- beta-Ga2O3 (space group C2/m), Cl on O's site next to Mg on Ga's site, charge +1, spin 1/2, on the O site with 3 Ga at a mean 1.91 Å and the Ga site with 6 O at a mean 2.00 Å, about C1 symmetry, nucleus: Cl with 2 Ga at 2.24 to 2.40 Å and 1 Mg at 2.40 Å, part of the defect, 3.14 Å from the atom with the most spin: HSE (remark: the isotropic part lacks core polarization; in a test radical the isotropic part was over 25% off the all-electron value) smallest-magnitude principal value of the ³⁵Cl hyperfine tensor -0.61 MHz, principal component of A(³⁵Cl) with the second-largest magnitude -1.11 MHz, largest-magnitude principal value of the ³⁵Cl hyperfine tensor -1.15 MHz
- CH3OH* → CH3* + OH* on C6H6-precovered Mo(110) (1.7 C6H6/nm²), slab area 1.75 × 10⁻¹⁴ cm² per cell: r2SCAN+rVV10//rev-vdW-DF2 (remark: the same calculation in rev-vdW-DF2 missed its lab check on clean surfaces' barriers; the program warned about an electronic state) ETS − EIS, with the adsorbed reactant as initial state 0.96 eV, transition-state energy relative to the separately adsorbed products 3.03 eV